{"formula": "Ni2Al3", "sg": "P-3m1, No. 164", "case": "interstitial Br atom, energetically preferred kick-out site, Br on the Ni site with the Ni atom pushed off-lattice, Br coordinated by 7 Al", "xc": "r²SCAN", "ħω_min of the three Br normal modes (frozen host) [meV]": 14, "second-lowest of the three local vibrational mode energies of Br (host atoms fixed) [meV]": 15, "vibrational quantum hν of Br in a rigid host (stiffest of three modes) [meV]": 28}